Task: estimate the DFT (r2SCAN) result for HfO₂ in the monoclinic P21/c phase with Ce on 6.25% of cation sites, the dopants occupying adjacent cation planes in turn, planes perpendicular to the polar-phase b axis (fully relaxed Hf₃₀Ce₂O₆₄ supercell) (remark: not checked against measurements).
Answer: E − E_Pca2_1 -46.2 meV per formula unit